Computed values

* reaction Rh(acac)(cod)* → Rh(cod)* + acac* on Rh(111) precovered with 15.9 Zn per nm², 1.57 nm² cell, acac: acetylacetonate, cod: 1,5-cyclooctadiene: rev-vdW-DF2 (remark: this method missed its lab check on clean surfaces' barriers; it binds differently on the clean surface; the clean surface's value is doubtful) change in transition-state energy from the clean surface, with both energies relative to the gas 1.79 eV
* the reaction CH3OH* → CH2OH* + H* on Ru(0001) precovered with 2.9 CH2CHCH2 per nm², 1.02 nm² cell: rev-vdW-DF2 (remark: this method missed its lab check on clean surfaces' barriers; it binds differently on the clean surface) change in transition-state energy from the clean surface, with both energies relative to the gas 0.35 eV
* *IrH(CO)4 → *Ir(CO)4 + *H on Ir(111) predosed with oxygen to 7.8 atoms nm⁻², surface cell area 1.03 nm²: r2SCAN+rVV10//rev-vdW-DF2 (remark: the same calculation in rev-vdW-DF2 missed its lab check on clean surfaces' barriers; the layer rearranges into a higher form than its reference, and a lower one may exist; the clean surface's value is doubtful) change in transition-state energy from the clean surface, with both energies relative to the gas 2.15 eV
* reaction MoCp2Cl2* → Mo(cyclo[CCHCHCHCH])CpCl2* + H* on Mo(110) precovered with 11.4 H per nm², surface cell area 1.75 nm²: optB88-vdW//rev-vdW-DF2 (remark: the same calculation in rev-vdW-DF2 missed its lab check on clean surfaces' barriers; it binds differently on the clean surface) change in transition-state energy from the clean surface, with both energies relative to the gas 1.03 eV